Computed values

Task: estimate the DFT (PBE) result for rock-salt ErSb.
Answer: total magnetic moment per atom 1.34 μB per atom

Task: estimate the r2SCAN meta-GGA result for Pb2HfRuO6 (space group Fm-3m).
Answer: total magnetic moment per atom 0.20 μB per atom

Q: What does r2SCAN meta-GGA give for Li2Mn3TeO8 (space group P63mc)?
A: The total magnetic moment per atom is 0.93 μB per atom.

Task: estimate the SCAN result for MnPtAgPb (space group F-43m).
Answer: total magnetic moment per atom 1.09 μB per atom

Task: estimate the DFT (PBE) result for RuIrCo (space group P3m1).
Answer: total magnetic moment per atom 0.00 μB per atom

Task: estimate the WC result for RuCo₃Si₄ (space group R3) (remark: doubtful: differences from other cells or methods may come from unequal k-meshes, smearings or other settings).
Answer: total magnetic moment per atom 0.09 μB per atom

Task: estimate the DFT-LDA result for tau-boride Zr₂Co₂₁B₆.
Answer: total magnetic moment per atom 0.62 μB per atom

Q: What does DFT (PBEsol) give for NdVO3 (space group Pm-3m) (on the lattice of NdCrO3)?
A: The total magnetic moment per atom is 0.71 μB per atom.

Task: estimate the PW91 result for Heusler MnNi₂In.
Answer: total magnetic moment per atom 1.06 μB per atom
In the lab, it shows a saturation moment per atom of 1.11 μB (L2_1).

Q: What does r2SCAN meta-GGA give for Ca₂Co₂O₅ (space group Pbam)?
A: The total magnetic moment per atom is 0.55 μB per atom.

Task: estimate the DFT (PBEsol) result for Fe2GeSi (space group P-6m2) (+3% biaxial strain in the (0001) plane, other dimensions held).
Answer: total magnetic moment per atom 0.56 μB per atom
Measurements on unstrained FeSi0.5Ge0.5 (alloy, P213) find a saturation moment per atom of 0.1 μB (polycrystal, spontaneous moment).

Q: What does DFT-LDA give for FePtNi6 (space group Pmm2) (+0.5% biaxial strain in the (001) plane)?
A: The total magnetic moment per atom is 0.85 μB per atom.

Task: estimate the DFT (PBE) result for CeLaH₄ (space group R-3m).
Answer: total magnetic moment per atom 0.15 μB per atom

Task: estimate the PBE+U result for PbFe2TiO6 (space group R3) (on the lattice of PbFe2SnO6).
Answer: total magnetic moment per atom 0.00 μB per atom

Q: What does PW91 give for Sr2MnFeO6 (space group P4/mmm) (-0.8% biaxial strain in the (100) plane)?
A: The total magnetic moment per atom is 0.70 μB per atom.

Q: What does PBE+U give for RbKNiF₅ (space group Cmcm)?
A: The total magnetic moment per atom is 0.12 μB per atom.